First-principles data

alpha-Sr2VO4 (space group I4/mmm); r²SCAN+U; enthalpy of formation: -3.0 eV per atom